Simulation summary

transition-state theory on HSE06-D3(BJ)//r²SCAN+rVV10 predicts that the reaction O-[C3H9Si]* + HfCl4 → O-HfCl3* + [C3H9Si]Cl at a full inhibitor layer of (dimethylamino)trimethylsilane (bound by SiMe3(NMe2) + H* → SiC3H9* + C2H7N; 2.8 per nm²), less one molecule per cell, on a-SiO2 (4.1 OH/nm²) (1.45 nm² supercell, gas pressure 10 Pa) (remark: not checked against measurements; one patch of a glass that a learned potential made; the slab has a lower form; with estimated vibrations) has a log10 of the net rate per site in s⁻¹ at 150 °C, ignoring competing reactions of -8.9, a log10 of the net rate per site in s⁻¹ at 250 °C, ignoring competing reactions of -7.3 and a log10 of the net rate per site in s⁻¹ at 350 °C, ignoring competing reactions of -6.2.